First-principles data

[PBE0-D3(BJ)] the gas-phase reaction Hf(nPr)4 → HfH(nPr)3 + propene (remark: not checked against measurements; the saddle lies below the separated products): activation enthalpy at 298 K (one step) = 114.4 kJ/mol, activation entropy at 298 K and 1 bar (one step) = -25 J/(mol K)
[RPBE] W at the Σ7 (0001) twist grain boundary in hcp Ru, 0.75 solute atoms per nm² (remark: the same calculation in r2SCAN missed its lab check): segregation energy from its most stable site in bulk Ru (negative if bound) (most stable site) = -0.15 eV
[rev-vdW-DF2] reaction AlH2(iPr-amd)* → AlH2* + iPr-amd* on Cu(111), iPr-amd: N,N'-diisopropylacetamidinate (remark: this method missed its lab check; only an estimate, as no saddle converged): activation barrier from the adsorbed reactant = 1.93 eV, energy of the transition state relative to the gas-phase reactant = 0.15 eV
[RPBE] B at the bcc Mo Σ9 (221)[1-10] symmetric tilt GB, one solute atom per 0.89 nm² (remark: only its sign in r2SCAN was checked against measurements): Rice-Wang change in the work of separation per solute atom (negative if embrittling) (solute at its most stable site on either fracture surface) = 0.57 eV
[transition-state theory on r²SCAN+rVV10] MoO2Cl2-reacted AlN(0001) (N-H* → N-MoO2Cl*, HCl byproduct) with an initial termination of NH2 on 3/4 and NH3 on 1/4 of the top Al sites, reaction MoO2Cl* + H2 → MoHOCl(OH)*, 1.00 nm² cell, gas at 10 Pa (remark: not checked against measurements; the polar slab has an unscreened field; the precursor's own reaction is doubtful; the reference surface relaxed to a lower form; with estimated vibrations): log10 of the prefactor of the reaction from the adsorbed state in s⁻¹ (250 °C) = 9.3, log10 of the rate constant of the reaction from the adsorbed state in s⁻¹ (250 °C) = -5.9
[HSE06 ΔSCF on r²SCAN+rVV10 geometries] hydroxyl-terminated wurtzite ZnO(0001) with bridging OH at a surface density of 5.6 nm⁻², surface Zn atom (bonded to 4 O; 1.2 Å below the adsorbate-free surface's top heavy atom; one of 3 alike) beside the adsorbed product of the step O-H* + InMe3 → O-InMe2* + CH4, coverage 0.92 per nm² (remark: its lab check passed, but had no case like this; the slab has an unscreened polarization field; the slab's own field lowers the top's lines by roughly 0.2 eV against the substrate's; the product may have lower forms): core-level Zn 2p3/2 binding-energy shift (relative to the substrate's own line) = 0.69 eV
[HSE06 on r²SCAN geometries] amorphous phase of In-Ga-Zn-O with 1:3:6 cation stoichiometry, H atom (of a hydroxyl; nearest O at 1.028 and 1.52 Å; its O has Zn at 2.04 Å (which has 5 O), Zn at 2.09 Å (4 O), In at 2.15 Å (6 O)) at interstitial H (charge +1; as a hydroxyl; nearest metals Zn at 2.5 Å, Zn at 2.7 Å, In at 2.7 Å, Zn at 2.7 Å and Ga at 2.8 Å) (remark: such values missed their lab check, which had only other elements; a learned potential made the glass; includes a lasting rearrangement of the glass): quadrupole coupling C_Q of ²H = 0.136 MHz, field-gradient asymmetry η = 0.08
[r²SCAN molecular dynamics] bare W(100), one impact of a neutral 25 eV He atom, incident along the normal, on a line that passes 0.46 Å from W at the top and 1.80 Å from W 1.5 Å below the top, slab at 0 K (remark: not checked against measurements; the error in the total energy is over a tenth of the energy lost; one trajectory, not a mean): kinetic energy of the reflected He = 23.66 eV, share of its energy that the reflected He keeps = 94.6 %